Calculated properties

When a vanadium-on-Mo substitution in K2MoO4 [Fd-3m] (x_V = 25%) is calculated with GGA-PBEsol, the total spin moment per cell is 1 μ_B and the maximum atom-resolved spin moment is 0.211 μ_B. When an Al-on-Mg substitution (site 1 of 3) in Mg6SnZnO8 [C2/m] (x_Al = 8.33%) is calculated with HSE03 (remark: doubtful), the total spin moment per cell is 0.000 μ_B and the maximum atom-resolved spin moment is 0.000 μ_B.